DFT results

Q: What does r²SCAN give for Sr<sub>7</sub>YbCu<sub>16</sub>Si<sub>8</sub>Se<sub>32</sub> in C2?
A: The D<sub>calc</sub> is 5.04 g/cm3, the ΔE vs. competing phases is 43 meV per atom and the atomization energy per atom is 3.89 eV per atom.

Task: estimate the r2SCAN+rVV10 result for Cu2SnSeS2 in Imm2.
Answer: D<sub>calc</sub> 5.19 g/cm3, ΔE vs. competing phases 21 meV per atom, atomization energy per atom 3.83 eV per atom and DOS at the Fermi level 0.01 per eV per atom